Computed values

Within PBEsol on HSE06 geometries, the F-N pair (FO–NO) in monoclinic HfO2 (charge +1, spin 1/2, on the O site with 3 Hf at a mean 2.08 Å and the O site with 3 Hf at a mean 2.08 Å, about C1 symmetry, nucleus: Hf with 6 O at 2.04 to 2.23 Å and 1 N at 2.12 Å, 2.12 Å from the atom with the most spin) (remark: this charge is never the stable one; the isotropic part lacks core polarization) is found to have an isotropic component of the ¹⁷⁷Hf hyperfine tensor of -21.0 MHz and a ¹⁷⁷Hf anisotropic hyperfine parameter b (A∥ = a + 2b) of -0.60 MHz.

gaseous Ga(SiMe3)Cl2 (name: dichloro(trimethylsilyl)gallium) was studied in ωB97M-V//ωB97X-D3(BJ), where its E(cation//cation) − E(cation//neutral) equals -0.79 eV and its anion energy change on optimisation from the neutral molecule's geometry equals -0.95 eV.

interstitial H in amorphous In-Ga-Zn oxide (In:Ga:Zn = 2:2:1) (168-atom sample no. 8) was studied in r2SCAN + transition-state theory (remark: a learned potential made the glass; not checked against measurements), where its ratio of proton to deuteron diffusion coefficients at 100 °C equals 2.7, its ratio of proton to deuteron diffusion coefficients at 200 °C equals 1.9, its ratio of proton to deuteron diffusion coefficients at 300 °C equals 1.6 and its ratio of proton to deuteron diffusion coefficients at 400 °C equals 1.4.

A Zn atom (bonded to 4 O; to 5 O without the defect; 1.85 Å from the defect) at an O vacancy (charge 0; the missing O was bonded to 2 In, 1 Ga and 1 Zn; nearest metals Zn at 1.8 Å, Ga at 1.9 Å, In at 2.6 Å, In at 2.6 Å and Ga at 3.3 Å) in low-density amorphous InGaZnO4 (4.75 g/cm³) was studied in LAK on r2SCAN geometries (remark: such values missed their lab check; a learned potential made the glass), where its QCC C_Q for Zn-67 equals 16.4 MHz.

Within a collision-limit estimate on r2SCAN-D4//PBE0-D3(BJ), the gas-phase reaction Ru(thd)2 → Ru(thd) + thd (thd: 2,2,6,6-tetramethyl-3,5-heptanedionato) (remark: not checked against measurements; a ground state's spin is unsure) is found to have a log10 of the upper limit to the high-pressure-limit rate constant (s⁻¹) at 200 °C of -30.9, a log10 of the upper limit to the high-pressure-limit rate constant (s⁻¹) at 300 °C of -21.6 and a log10 of the upper limit to the high-pressure-limit rate constant (s⁻¹) at 400 °C of -15.1.

the aqueous reaction Si(OH)(CH3)2(OSi(OH)3) + HF → SiF(OH)(CH3)2 + Si(OH)4 (undissociated molecules at 1 mol/L in pure water, no explicit solvent) was studied in r2SCAN-D4/SMD//B3LYP-D4 (remark: checked against only a few measurements; the continuum hydrates HF too weakly), where its ΔG at 25 °C equals -41.9 kJ mol⁻¹.

Within r²SCAN, Mn on In's site in bixbyite In2O3 in Ia-3 (on the 24d site with 6 O neighbours at a mean 2.19 Å) (remark: a lower state may be missing) is found to have a no. of unpaired e⁻ (charge +1) of 3, a no. of unpaired e⁻ (charge 0) of 4, a μ_Mn in the PAW sphere at defect charge state q = +1 of 2.96 μB and a μ_Mn in the PAW sphere at defect charge state q = 0 of 3.76 μB.

acetylacetone (enol) adsorbed on bare β-Si3N4(0001) (coverage 0.67 per nm², reacted: split into C5H7O2 (on N and Si) and H (on N), 1 O-H bond opened) was studied in ωB97M-V//r2SCAN+rVV10 (remark: not checked against measurements; the surface is metastable, as it has a lower form; other products may be lower), where its energy of reactive adsorption from the gas phase, negative for exothermic adsorption equals -7.87 eV.

the gas-phase ligand exchange Nb((CH3)3CN)(N(CH3)2)3 + AlCl3 → Nb((CH3)3CN)(N(CH3)2)2Cl + Al(N(CH3)2)Cl2 was studied in ωB97X-D3(BJ), where its S(products) − S(reactants) at 298 K and 1 bar equals 14.4 J/(mol K) and its zero-point vibrational energy contribution to the heat of reaction equals 3.6 kJ mol⁻¹.

Within ωB97X-D3(BJ), gaseous WS⁻ (quartet, anion of: tungsten monosulfide) (remark: a ground state's spin is unsure) is found to have a distance between W and S of 2.149 Å.

The etch step (*O)3Si(CH3) + H2O(g) → (*O)3Si(OH) + CH4(g) (H2O replacing CH3) on α-cristobalite SiO2(101) slab terminated by 4.9 single Si–OH groups per nm² of surface (1.63 nm² slab model) was studied in r2SCAN+rVV10 (remark: charges from the smooth valence density), where its atoms-in-molecules charge on the reacting silicon atom in the transition structure equals 3.19 e, its atoms-in-molecules charge on the reacting carbon atom in the transition structure equals -0.61 e, its atoms-in-molecules charge on the reacting oxygen atom in the transition structure equals -1.44 e and its atoms-in-molecules charge on the reacting hydrogen atom in the transition structure equals 0.54 e.

The Al interstitial (Al(i)) in Si (net spin moment: 1 μB for charge +2, 0 μB for charge +1) was studied in HSE, where its double donor level (+2/+1) above E_v equals 0.20 eV and its double donor level (+2/+1) below E_c equals 0.94 eV. Experimentally, Si (Fd-3m) has a defect level above the valence band of 0.17 eV (for Al, interstitial Al, double donor, second donor level (+/++)) and a defect level above the valence band of 0.17 eV (for Al, interstitial Al, tetrahedral site, double donor (+/++), approximate, DLTS and EPR).

Within HSE, the O-site N dopant in amorphous InGaZnO (In/Ga/Zn = 5/1/3) (nearest neighbors of the original O atom: Ga (1.92 Å), Zn (2.14 Å), In (2.26 Å), In (2.28 Å)) (remark: a learned potential made the glass; not checked against measurements, and a related check on crystals missed; a single hole may be bound too weakly; one site in one model) is found to have a donor level (+1/0) below E_c of 0.08 eV, an acceptor level (0/−1) below E_c of 1.15 eV, a donor level (+1/0) above E_v of 2.02 eV and an acceptor level (0/−1) above E_v of 0.95 eV.

Within rev-vdW-DF2, the reaction Ti(C2H5)CpCl2* + H* → TiCpCl2* + C2H6* on Al-terminated γ-TiAl(110) (remark: the barrier may be far too high, as the path may not begin at the reactant's lowest pose) is found to have a titanium-carbon distance in the activated complex (bond being broken) of 2.40 Å, a carbon-hydrogen distance in the activated complex (bond being formed) of 1.67 Å, an imaginary frequency of the transition state (magnitude, rigid slab) of 651 cm-1, a net Bader charge on the adsorbate in the activated complex of -1.26 e and a ZPE(TS) − ZPE(reactant state) of 0.06 eV.

An O atom (bonded to 3 Ga; 2.85 Å from the defect) at an O vacancy (charge +2; the missing O was bonded to 3 Ga; nearest metals Ga at 2.0 Å, Ga at 2.1 Å, Ga at 2.7 Å, Ga at 3.0 Å and Ga at 3.0 Å) in amorphous Ga2O3 was studied in r²SCAN (remark: such values missed their lab check; a learned potential made the glass), where its ¹⁷O QCC (C_Q) equals 4.05 MHz and its EFG asymmetry parameter η equals 0.41.

Within vdW-DF2, MeSH adsorbed on Ir(111), with a quarter layer of O in fcc hollows (2×2) (molecular adsorption, coverage 0.98 nm⁻²) is found to have a length of the shortest adsorbate-to-surface S-Ir bond of 2.45 Å.